Simulation summary

Task: estimate the GGA-PBE result for Li2MnTa3O8 (R3m) (uniaxial [0001] strain of +2%).
Answer: volume 11.8 Å3/atom

Task: estimate the PET-OMat-S (machine-learned potential) result for Li2NiCl4 (Cmmm).
Answer: formation energy per atom -1.47 eV per atom

Q: What does GGA-PBE give for NaLi2F3 (I4/mmm) (uniaxial [001] strain of -1%) (remark: doubtful)?
A: The harmonic mean of the directional hole effective masses is 2.342 m_e.

Q: What does PET-OMAD-S (machine-learned potential) give for In3SbS3 (R3c)?
A: The wavenumber of the lowest-lying optical phonon at the Brillouin zone centre (negative if imaginary) is 43.87 1/cm.

Task: estimate the PBE+D3(BJ) result for TaSnTe4 (P2/m).
Answer: formation energy per atom -0.21 eV per atom

Task: estimate the LDA result for PdNi (P-3m1).
Answer: electronic DOS in a window of about ±0.2 eV centered on the Fermi energy 2.063 states/eV per atom, average band velocity magnitude at EF 1.925 10⁵ m/s, near-EF spin polarization -73.17 % and maximum site-projected spin moment 0.802 Bohr magnetons

Q: What does PBE+D3(BJ) give for TaNb2VO10 (Pm) (uniaxial [100] strain of -0.75%) (remark: doubtful)?
A: The electron band mass is 1.53 m_e.

Task: estimate the GLLB-SC result for BN (P-6m2) (+3% biaxial strain in the (0001) plane) (remark: doubtful: the k-points may have missed a band edge, or a crossing of bands).
Answer: electron band mass 0.90 m_e